Calculated properties

BiCu<sub>2</sub>Mg<sub>28</sub>AlO<sub>32</sub> (Cmmm); r2SCANh; net spin moment 0.00 Bohr magnetons per atom
Zn<sub>2</sub>As<sub>2</sub>O<sub>7</sub> (C2/c); r2SCAN+rVV10; net spin moment 0.00 Bohr magnetons per atom
Nb<sub>4</sub>GaAlC<sub>2</sub> (P-6m2); r2SCAN; net spin moment 0.00 Bohr magnetons per atom
Pr<sub>2</sub>InTe (R-3m); r2SCAN+rVV10 (remark: 4f moments left out); net spin moment 0.00 Bohr magnetons per atom
delafossite LuAgO<sub>2</sub>; r2SCAN; net spin moment 0.00 Bohr magnetons per atom
Nd<sub>3</sub>Sb<sub>2</sub>Se (Immm); r2SCAN+rVV10 (remark: 4f moments left out); net spin moment 0.00 Bohr magnetons per atom
La8V7WO32 (P1); HSE06 (remark: the magnetic order is undecided); net spin moment 0.02 Bohr magnetons per atom
MgZnO<sub>2</sub> (Pmc2<sub>1</sub>); HSE06; net spin moment 0.00 Bohr magnetons per atom
Zr5Ge3 (P63/mcm); PBEsol; net spin moment 0.00 Bohr magnetons per atom
MoPt<sub>3</sub>Si<sub>4</sub> (Pnma); r2SCAN; net spin moment 0.00 Bohr magnetons per atom
Ag3InBi2 (Cmcm); r2SCAN+rVV10; net spin moment 0.00 Bohr magnetons per atom
Hg<sub>8</sub>Cd<sub>3</sub>CrTe<sub>12</sub> (P1); r2SCAN+rVV10 (remark: the magnetic order is undecided); net spin moment 0.17 Bohr magnetons per atom
Ca4Se3 (R-3m); optB86b-vdW; net spin moment 0.00 Bohr magnetons per atom
Zn<sub>2</sub>TaN<sub>3</sub> (Cmc2<sub>1</sub>); r2SCAN; net spin moment 0.00 Bohr magnetons per atom
Ba<sub>2</sub>ErBiO<sub>6</sub> (C2/m); HSE06 (remark: 4f moments left out); net spin moment 0.00 Bohr magnetons per atom
NbS (P-6m2); r2SCAN; net spin moment 0.00 Bohr magnetons per atom
Pb<sub>18</sub>TiSiO<sub>22</sub> (I4); HSE06+D3; net spin moment 0.00 Bohr magnetons per atom
As<sub>3</sub>Te<sub>4</sub> (R-3m); LDA; net spin moment 0.00 Bohr magnetons per atom
K2Ag2GeS4 (Fddd); r2SCAN+rVV10; net spin moment 0.00 Bohr magnetons per atom
PtSnSe (P2<sub>1</sub>3); r2SCAN; net spin moment 0.00 Bohr magnetons per atom
NaRhSe2 (R-3m); r2SCAN+rVV10; net spin moment 0.00 Bohr magnetons per atom
Ag<sub>4</sub>GaIr<sub>3</sub>(SO<sub>4</sub>)<sub>8</sub> (P-1); r2SCANh; net spin moment 0.00 Bohr magnetons per atom
Y<sub>2</sub>IrGe<sub>2</sub> (C2/m); r2SCAN; net spin moment 0.00 Bohr magnetons per atom
inverse perovskite Ca<sub>3</sub>PbO; r2SCAN; net spin moment 0.00 Bohr magnetons per atom
MgCoNi (Amm2); r2SCAN; net spin moment 0.68 Bohr magnetons per atom
Ti<sub>15</sub>VO<sub>24</sub> (P1); r2SCAN+U (remark: the magnetic order is undecided); net spin moment 0.00 Bohr magnetons per atom
LiTi5Te10 (P-1); r2SCAN+rVV10; net spin moment 0.00 Bohr magnetons per atom
ZrV2O7 (Pa-3); HSE06; net spin moment 0.00 Bohr magnetons per atom
β-NaGaO<sub>2</sub>; HSE06; net spin moment 0.00 Bohr magnetons per atom
Ba<sub>24</sub>AlV<sub>7</sub>O<sub>40</sub> (I-4m2); r2SCAN+U (remark: the magnetic order is undecided); net spin moment 0.03 Bohr magnetons per atom
CuIn<sub>2</sub>S<sub>3</sub>I (P1); HSE06; net spin moment 0.00 Bohr magnetons per atom
GeSiON<sub>2</sub> (Cm); r2SCAN; net spin moment 0.00 Bohr magnetons per atom